Computed values

Al_Pt in V7Pt [Im-3m] (1 of 4 replaced) was studied in DFT-PBEsol, where its substitution energy equals 1.36 eV.
Within r²SCAN+rVV10, Ga substituting for B in Mg3BN3 [P4/mmm] (1 in 8) is found to have a substitution energy of 3.37 eV.
Within DFT-PBEsol, Sr_Ba (site 2 of 2) in Ba2NiP [R3m] (1 of 14 replaced) is found to have a substitution energy of -0.02 eV.
Cd_Zn in stannite copper zinc germanium sulfide [I-42m] (1 of 5 replaced) was studied in r²SCAN+rVV10, where its substitution energy equals 0.40 eV.
W_V in KVCl6 [F-43m] (1 of 4 replaced) was studied in MACE-MPA-0 (machine-learned potential), where its substitution energy equals 0.17 eV.
Co substituting for Ni in LaSc2Ni [P4/mmm] (1 in 8) was studied in DFT-PBEsol, where its substitution energy equals 0.23 eV.
Within optPBE-vdW, Cd_Mg in Mg6Si2N [Fm-3m] (1 of 48 replaced) (remark: doubtful: it includes the strain energy of another functional's geometry) is found to have a substitution energy of 0.96 eV.
Within DFT-r2SCAN, Au substituting for Pt in Nb6PtAg [Pm-3] (1 in 4) is found to have a substitution energy of 1.38 eV.
Within DFT-PBEsol, F_O in ilmenite nickel titanate [R-3] (1 of 24 replaced) (remark: not the ground state) is found to have a substitution energy of -0.28 eV.
Within DFT-r2SCAN, S_P in BaIrP [P2_13] (1 of 8 replaced) is found to have a substitution energy of 0.02 eV.
Within DFT-PBEsol, Na substituting for Zr in Zr6PtPd [Pm-3] (1 in 24) is found to have a substitution energy of 2.38 eV.
Within DFT-HSE06, Zn substituting for Al in InGa2AlAs4 [Amm2] (1 in 4) (remark: doubtful: it includes the strain energy of another functional's geometry) is found to have a substitution energy of 1.30 eV.
Zn_Al in Hf2Cr3Al [R-3m] (1 of 4 replaced) was studied in DFT-HSE06, where its substitution energy equals 0.90 eV.
Bi substituting for Nb (site 1 of 2) in Hf2ZrNb2S10 [P3m1] (1 in 6) was studied in rVV10, where its substitution energy equals 2.53 eV.
Within DFT-HSE06, Bi substituting for Ir in TaIrSi [Pnma] (1 in 8) is found to have a substitution energy of 7.48 eV.
Within rVV10, Br_Te (next to 1 Ti and 2 Zr) in ordered Hf0.25Zr0.5Ti0.25Te2 [P2/m] (1 of 16 replaced) is found to have a substitution energy of -1.07 eV.